thermal ALD of HfSi on Si-terminated HfSi(210) (axes b < c < a) from HfI4, then SiH3CH3, doses: 10 Pa for 2 s then 100 Pa for 10 s, with 5 s purges / a mean-field microkinetic model on RPBE//rev-vdW-DF2 (worse than guessing on published processes) (remark: this model missed its lab check; saturation is unsure, as dense layers rebuild the surface; no growth of HfSi; that may be false, as this functional puts deposition too far uphill) / net Hf growth per cycle at 100 °C: 0.00 atoms/nm² / net Si growth per cycle at 100 °C: 0.00 atoms/nm² / net Hf growth per cycle at 200 °C: 0.00 atoms/nm² / net Si growth per cycle at 200 °C: 0.00 atoms/nm² / net Hf growth per cycle at 300 °C: 0.00 atoms/nm² / net Si growth per cycle at 300 °C: 0.00 atoms/nm²